First-principles data

MACE-MPA-0 (machine-learned potential) gives a neutral vacancy on the oxygen sublattice in Nb2CO (space group R-3m) (28-atom supercell, referenced to the pure elements) a defect formation energy of 4.1 eV.

PBEsol predicts that a neutral vacancy on the arsenic sublattice in Ga3PAsSb (space group P3m1) (24-atom supercell, referenced to the pure elements) has a defect formation energy of 2.4 eV.

PBE+D3(BJ) predicts that a neutral Se vacancy (site 1 of 4) in TiPtSe4 (space group P-3m1) (36-atom cell, from the pure elements) has a defect formation energy of 2.3 eV.

PBEsol predicts that a neutral Au vacancy in AuBe (space group P213) (32-atom cell, Be-rich) has a defect formation energy of 1.3 eV.

r2SCAN gives a neutral O interstitial in Zn3CdSn2O8 (space group Pm) (28-atom cell, from the pure elements) a defect formation energy of 1.5 eV.

PBEsol predicts that a neutral vacancy on the gallium sublattice in GaBSb2 (space group R3m) (28-atom supercell, referenced to the pure elements) has a defect formation energy of 0.4 eV.

MACE-MPA-0 (machine-learned potential) predicts that a neutral vacancy on the zirconium sublattice (site 4 of 4) in HfZr7N8 (space group C2/m) (32-atom supercell, referenced to the pure elements) has a defect formation energy of 2.7 eV.

r2SCAN gives a neutral O vacancy (site 2 of 4) in ScInSi2O7 (space group C2) (33-atom cell, from the pure elements) a defect formation energy of 5.4 eV.

optB88-vdW gives a neutral vacancy on the magnesium sublattice in rock-salt magnesium sulfide (space group Fm-3m) (32-atom supercell, Mg-rich conditions) (remark: doubtful: it includes the strain energy of another functional's geometry) a defect formation energy of 5.5 eV.

LDA gives a neutral vacancy on the silicon sublattice (next to 1 C) in Si3CGe2 (space group P3m1) (24-atom supercell, referenced to the pure elements) (remark: doubtful: it includes the strain energy of another functional's geometry) a defect formation energy of 1.9 eV.

PET-OMat-S (machine-learned potential) predicts that a neutral Mg interstitial in Mg (space group Fm-3m) (27-atom cell, from the pure elements) has a defect formation energy of 2.4 eV.

PBEsol predicts that a neutral Br interstitial in Rb2SbBr6 (space group Fm-3m) (36-atom cell, from the pure elements) has a defect formation energy of 0.5 eV.